CaCu2O2 (space group I4_1/amd, No. 141) was studied in DFT-PBE, where its volumetric mass density equals 4.848 g/cc, its mean nearest-neighbor separation equals 1.945 Å, its cell parameter a equals 5.351 Å, its unit-cell parameter c equals 9.530 Å and its mean distance d_avg of the 6 nearest atoms from the Ca site equals 2.545 Å.